Calculated properties

With r2SCAN, we obtain for a (110)-oriented surface of TaMoNiAl [F$\bar{4}$3m, #216] (slab thickness = 10.8 Å) an electronic DOS in a window of about ±0.2 eV centered on the Fermi energy of 0.721 states/eV per atom.

With LDA, we obtain for a slab model of the (110) surface of ScPt$_{2}$In (~9 Å thick, outermost In replaced by Mg) (remark: doubtful) an electronic DOS in a window of about ±0.2 eV centered on the Fermi energy of 0.545 states/eV per atom.

With HSE06, we obtain for a (010)-oriented surface of TaWMo$_{2}$ [Immm, #71] (slab thickness = 4.5 Å) an electronic DOS in a window of about ±0.2 eV centered on the Fermi energy of 1.020 states/eV per atom.

Calculations on a (110)-oriented surface of HfZr$_{2}$Ag [P4/mmm, #123] (slab thickness = 6.7 Å) with HSE12s yield an electronic DOS in a window of about ±0.2 eV centered on the Fermi energy of 1.093 states/eV per atom.

Calculations on a (101)-oriented surface of Mo$_{4}$BSi [P4/mcc, #124] (slab thickness = 5.5 Å) with HSE06 yield an electronic DOS in a window of about ±0.2 eV centered on the Fermi energy of 0.412 states/eV per atom.

With r2SCAN, we obtain for a (100) film of Au2Cu8Si (about 13 Å thick (on the ordered crystal's own axes), with Ag for the outermost Au) (remark: doubtful) an electronic DOS in a window of about ±0.2 eV centered on the Fermi energy of 0.267 states/eV per atom.

Calculations on a (100)-oriented surface of Ti$_{4}$MoIr$_{3}$ [I4/mmm, #139] (slab thickness = 10.9 Å) with PBEsol yield an electronic DOS in a window of about ±0.2 eV centered on the Fermi energy of 0.642 states/eV per atom.

With PBEsol, we obtain for a (11$\bar{2}$0)-oriented surface of Ti$_{2}$GaN [R3m, #160] (slab thickness = 4.4 Å) an electronic DOS in a window of about ±0.2 eV centered on the Fermi energy of 0.624 states/eV per atom.

With r2SCAN, we obtain for Mg2NiCu [Fm-3m] an electronic DOS in a window of about ±0.2 eV centered on the Fermi energy of 0.409 states/eV per atom and a ⟨v$_{F}$⟩ of 8.095 10⁵ m/s.

Calculations on a (101)-oriented surface of Ag$_{4}$Cu [P4/nmm, #129] (slab thickness = 11.3 Å) with GAM yield an electronic DOS in a window of about ±0.2 eV centered on the Fermi energy of 0.268 states/eV per atom.

Calculations on a (110)-oriented surface of IrIn$_{3}$ [Pnma, #62] (slab thickness = 8.3 Å) with r2SCAN yield an electronic DOS in a window of about ±0.2 eV centered on the Fermi energy of 0.388 states/eV per atom.

Calculations on a (110)-oriented surface of PdNi$_{3}$B$_{2}$ [Fmm2, #42] (slab thickness = 5.6 Å) with vdW-DF (remark: doubtful: the cells may differ in a second way, such as a distortion that only some of them made, so their differences needn't come from the stated change) yield an electronic DOS in a window of about ±0.2 eV centered on the Fermi energy of 0.667 states/eV per atom.

With r2SCAN, we obtain for a (001)-oriented surface of La$_{4}$Ir$_{2}$Rh [C2/m, #12] (slab thickness = 12.6 Å) an electronic DOS in a window of about ±0.2 eV centered on the Fermi energy of 0.594 states/eV per atom.

With HSE06, we obtain for HfRhNiSn [F-43m] an electronic DOS in a window of about ±0.2 eV centered on the Fermi energy of 0.477 states/eV per atom and a ⟨v$_{F}$⟩ of 4.698 10⁵ m/s.

With r2SCAN, we obtain for a (101)-oriented surface of Zr$_{4}$NbGa$_{3}$ [I4/mcm, #140] (slab thickness = 9.4 Å) an electronic DOS in a window of about ±0.2 eV centered on the Fermi energy of 0.962 states/eV per atom.

Calculations on MgHfSb [P4/nmm, #129] with PBEsol+SOC yield an electronic DOS in a window of about ±0.2 eV centered on the Fermi energy of 0.297 states/eV per atom.